CH2_Se defect in free-standing single-layer 2H-WSe2 was studied in r2SCAN+rVV10, where its stable defect charge q (EF = midgap) equals 0.00 e.

Within r2SCAN+rVV10, vacancy–substitutional complex V_S–Cr_Mo in a freestanding 2H-MoS2 sheet is found to have a stable defect charge q (EF = midgap) of 0.00 e.